Computed values

Calculations on wurtzite AlSb with WC yield a lowest zone-center optical phonon frequency (negative if imaginary) of 45.59 cm^-1.

With PET-OMat-S (machine-learned potential), we obtain for ZnMg₃O₄ (Cmmm) a lowest zone-center optical phonon frequency (negative if imaginary) of 146.5 cm^-1.

Calculations on tiemannite (HgSe) (-2.4% (111) biaxial strain) with PET-MAD-S 1.6 (machine-learned potential) yield a lowest zone-center optical phonon frequency (negative if imaginary) of 115.5 cm^-1.

With SevenNet-0 (machine-learned potential), we obtain for MnLaYO4 (I4mm) (remark: doubtful: it relaxed to a cell whose proportions differ from the given one's by over 8%) a lowest zone-center optical phonon frequency (negative if imaginary) of -151.6 cm^-1.